Computed values

compound	symmetry	system	theory	shortest Gd–N distance around Gd (×3) [angstrom]	spring constant along the Gd–N axis for each of the 3 nearest N atoms [eV/Å²]	d(Gd–N) for the 4th nearest N atom [angstrom]	bond-stretching force constant k between Gd and its 4th closest N atom [eV/Å²]
wurtzite AlN	P63mc	Gd on Al's site, neutral	DFT (r2SCAN)	2.18	12.2	2.22	9.6